Simulation summary

Compound	System	Theory	Remark	Result
Al_i in amorphous Zr41Si11N48	geometry-optimized from the largest cavities, site average	r²SCAN	this method missed its lab check; a learned potential made the glass; the glass settled further at some sites; single hops understate the barrier to diffusion	lowest single-hop migration barrier 1.50 eV; formation energy of the saddle-point configuration of the lowest-barrier hop, with μ_Al = E(bulk Al) 1.43 eV
an extra In atom in amorphous Ta4N5	relaxed from the largest voids, mean over sites	r²SCAN	this method missed its lab check; a learned potential made the glass; other atoms move most in some hops; the glass settled further at some sites; single hops understate the barrier to diffusion	lowest single-hop migration barrier 1.71 eV; formation energy of the saddle-point configuration of the lowest-barrier hop, with μ_In = E(bulk In) 3.48 eV
In_i in amorphous Ti37Al27C36	geometry-optimized from the largest cavities, site average	r²SCAN	this method missed its lab check; a learned potential made the glass; other atoms move most in some hops; single hops understate the barrier to diffusion	lowest single-hop migration barrier 1.27 eV; formation energy of the saddle-point configuration of the lowest-barrier hop, with μ_In = E(bulk In) 2.45 eV
Mo_i in amorphous Cu50Ta50	geometry-optimized from the largest cavities, site average	PBEsol on r2SCAN geometries	the same calculation in r2SCAN missed its lab check; a learned potential made the glass; single hops understate the barrier to diffusion	lowest single-hop migration barrier 0.92 eV
Mo_i in amorphous Ni55W45	geometry-optimized from the largest cavities, site average	RPBE on r2SCAN geometries	the same calculation in r2SCAN missed its lab check; a learned potential made the glass; other atoms move most in some hops; single hops understate the barrier to diffusion	lowest single-hop migration barrier 2.02 eV
Na_i in amorphous Ta50C25N25	geometry-optimized from the largest cavities, site average	PBEsol on r2SCAN geometries	the same calculation in r2SCAN missed its lab check; a learned potential made the glass; some hops end in hardly any well; the glass settled further at some sites; other atoms move most in some hops; single hops understate the barrier to diffusion	lowest single-hop migration barrier 1.79 eV; formation energy of the saddle-point configuration of the lowest-barrier hop, with μ_Na = E(bulk Na) 3.09 eV
La_i in amorphous W2N	geometry-optimized from the largest cavities, site average	r²SCAN	this method missed its lab check; a learned potential made the glass; other atoms move most in some hops; single hops understate the barrier to diffusion	lowest single-hop migration barrier 3.36 eV; formation energy of the saddle-point configuration of the lowest-barrier hop, with μ_La = E(bulk La) 1.91 eV
an extra W atom in amorphous WN	relaxed from the largest voids, mean over sites	RPBE on r2SCAN geometries	the same calculation in r2SCAN missed its lab check; a learned potential made the glass; single hops understate the barrier to diffusion	lowest single-hop migration barrier 1.45 eV; formation energy of the saddle-point configuration of the lowest-barrier hop, with μ_W = E(bulk W) 2.34 eV
B_i in amorphous W2N	geometry-optimized from the largest cavities, site average	r²SCAN	this method missed its lab check; a learned potential made the glass; the glass settled further at some sites; other atoms move most in some hops; some hops don't start from their lowest state; a lower path may be missing; single hops understate the barrier to diffusion	lowest single-hop migration barrier 1.14 eV; formation energy of the saddle-point configuration of the lowest-barrier hop, with μ_B = E(bulk B) 1.34 eV
Zr_i in amorphous TaN	geometry-optimized from the largest cavities, site average	RPBE on r2SCAN geometries	the same calculation in r2SCAN missed its lab check; a learned potential made the glass; single hops understate the barrier to diffusion	lowest single-hop migration barrier 2.31 eV; formation energy of the saddle-point configuration of the lowest-barrier hop, with μ_Zr = E(bulk Zr) 1.49 eV
an extra W atom in amorphous NbN	relaxed from the largest voids, mean over sites	r²SCAN	this method missed its lab check; a learned potential made the glass; the glass settled further at some sites; some hops don't start from their lowest state; single hops understate the barrier to diffusion	lowest single-hop migration barrier 1.89 eV; formation energy of the saddle-point configuration of the lowest-barrier hop, with μ_W = E(bulk W) 3.29 eV
Ru_i in amorphous W2N	geometry-optimized from the largest cavities, site average	PBEsol on r2SCAN geometries	the same calculation in r2SCAN missed its lab check; a learned potential made the glass; a lower path may be missing; single hops understate the barrier to diffusion	lowest single-hop migration barrier 1.72 eV; formation energy of the saddle-point configuration of the lowest-barrier hop, with μ_Ru = E(bulk Ru) 1.99 eV
an extra Mo atom in amorphous TaC	relaxed from the largest voids, mean over sites	RPBE on r2SCAN geometries	the same calculation in r2SCAN missed its lab check; a learned potential made the glass; a lower path may be missing; the glass settled further at some sites; single hops understate the barrier to diffusion	lowest single-hop migration barrier 1.84 eV; formation energy of the saddle-point configuration of the lowest-barrier hop, with μ_Mo = E(bulk Mo) 1.40 eV
Au_i in amorphous Zr61Ni39	geometry-optimized from the largest cavities, site average	r²SCAN	this method missed its lab check; a learned potential made the glass; single hops understate the barrier to diffusion	lowest single-hop migration barrier 0.89 eV
Rh_i in amorphous TiSi	geometry-optimized from the largest cavities, site average	PBEsol on r2SCAN geometries	the same calculation in r2SCAN missed its lab check; a learned potential made the glass; other atoms move most in some hops; single hops understate the barrier to diffusion	lowest single-hop migration barrier 1.63 eV; formation energy of the saddle-point configuration of the lowest-barrier hop, with μ_Rh = E(bulk Rh) 0.29 eV
Na_i in amorphous TiSi	geometry-optimized from the largest cavities, site average	RPBE on r2SCAN geometries	the same calculation in r2SCAN missed its lab check; a learned potential made the glass; single hops understate the barrier to diffusion	lowest single-hop migration barrier 1.46 eV; formation energy of the saddle-point configuration of the lowest-barrier hop, with μ_Na = E(bulk Na) 3.37 eV
Al_i in amorphous TaB2	geometry-optimized from the largest cavities, site average	r²SCAN	this method missed its lab check; a learned potential made the glass; other atoms move most in some hops; the glass settled further at some sites; single hops understate the barrier to diffusion	lowest single-hop migration barrier 2.11 eV; formation energy of the saddle-point configuration of the lowest-barrier hop, with μ_Al = E(bulk Al) 2.63 eV
an extra Ge atom in amorphous Ti37Al27C36	relaxed from the largest voids, mean over sites	RPBE on r2SCAN geometries	the same calculation in r2SCAN missed its lab check; a learned potential made the glass; other atoms move most in some hops; single hops understate the barrier to diffusion	lowest single-hop migration barrier 0.87 eV; formation energy of the saddle-point configuration of the lowest-barrier hop, with μ_Ge = E(bulk Ge) 1.40 eV
W_i in amorphous Ru50Zr50	geometry-optimized from the largest cavities, site average	PBEsol on r2SCAN geometries	the same calculation in r2SCAN missed its lab check; a learned potential made the glass; other atoms move most in some hops; single hops understate the barrier to diffusion	lowest single-hop migration barrier 1.10 eV
Ti_i in amorphous Ru70Ta30	geometry-optimized from the largest cavities, site average	r²SCAN	this method missed its lab check; a learned potential made the glass; some hops end in hardly any well; single hops understate the barrier to diffusion	lowest single-hop migration barrier 1.64 eV
Si_i in amorphous TaC	geometry-optimized from the largest cavities, site average	RPBE on r2SCAN geometries	the same calculation in r2SCAN missed its lab check; a learned potential made the glass; the glass settled further at some sites; single hops understate the barrier to diffusion	lowest single-hop migration barrier 1.37 eV; formation energy of the saddle-point configuration of the lowest-barrier hop, with μ_Si = E(bulk Si) 1.55 eV
Na_i in amorphous W2C	geometry-optimized from the largest cavities, site average	r²SCAN	this method missed its lab check; a learned potential made the glass; the glass settled further at some sites; single hops understate the barrier to diffusion	lowest single-hop migration barrier 2.18 eV; formation energy of the saddle-point configuration of the lowest-barrier hop, with μ_Na = E(bulk Na) 4.58 eV
W_i in amorphous Ni60Nb40	geometry-optimized from the largest cavities, site average	PBEsol on r2SCAN geometries	the same calculation in r2SCAN missed its lab check; a learned potential made the glass; other atoms move most in some hops; single hops understate the barrier to diffusion	lowest single-hop migration barrier 1.67 eV
an extra Au atom in amorphous Ni50Zr50	relaxed from the largest voids, mean over sites	r²SCAN	this method missed its lab check; a learned potential made the glass; other atoms move most in some hops; single hops understate the barrier to diffusion	lowest single-hop migration barrier 1.20 eV